First-principles data

Crystal & Case & Functional & Remark & Site-averaged silicon effective coordination number & ⟨d_bond⟩ of Si [Å] & Average atoms-in-molecules (AIM) charge on silicon [e] & Mean per-bond change in bond vector at large distances from the dopants [Å] \\
\hline
isolated slab with 6 metal-atom layers built from bulk ferroelectric Pca21 Hf0.5Zr0.5O2 in the (001) orientation & polar axis c, Hf and Zr in alternate planes, 1×2 cell, with 2 × (OH⁻ added on the positive face and H⁺ added on the negative face), doped with 1 Si for Hf per 53 Å² cell, dopants in the outermost cation layer at the polarization's positive face & r2SCAN+rVV10 & not checked against measurements & 4.6 & 1.725 & 3.19 & 0.01 \\
isolated slab with 6 metal-atom layers built from bulk ferroelectric Pca21 HfO2 in the (001) orientation & polar axis along c, 1×2 supercell (52 Å²) with 2 OH⁻ adsorbed on the positive surface and 2 H⁺ on the negative, 1 Si substituting for Hf in the positive surface's outermost cation layer & r2SCAN+rVV10 & not checked against measurements & 4.5 & 1.725 & 3.19 & 0.01 \\